protolytic elimination of HN(CH3)2 from SiH3N(CH3)2 + HCOOH to form SiH3OCHO in the gas phase
functional: transition-state theory with Eckart tunneling on CCSD(T)//ωB97X-D3(BJ)
remark: the same calculation in ωB97M-V missed its lab check on rates; overstated, as the saddle lies below the reactants
log10 of the rate constant in cm³ molecule⁻¹ s⁻¹ (100 °C, high-pressure limit): -12.0
log10 of the rate constant in cm³ molecule⁻¹ s⁻¹ (200 °C, high-pressure limit): -12.6
log10 of the rate constant in cm³ molecule⁻¹ s⁻¹ (300 °C, high-pressure limit): -13.0
log10 of the rate constant in cm³ molecule⁻¹ s⁻¹ (400 °C, high-pressure limit): -13.2